Calculated properties

(110)-oriented zinc blende cadmium monosulfide surface, t_film = 8.3 Å
functional: PBE
surface energy: 0.34 J/m^2